First-principles data

MS0 run on Pd3YMg2 [#123], Y-site La (La(Y)), 1 in 4 finished: electronic DOS in a window of about ±0.4 eV centered on the Fermi energy = 0.431 states/eV per atom
HSE06 hybrid DFT run on Al3Co3WTi [#115], W-site Mn (Mn(W)), 1 in 4 finished: electronic DOS in a window of about ±0.4 eV centered on the Fermi energy = 0.279 states/eV per atom, degree of spin polarisation around EF = -19.32 %, total spin magnetic moment of the cell = 28.91 μB, largest atomic spin magnetic moment = 3.807 μB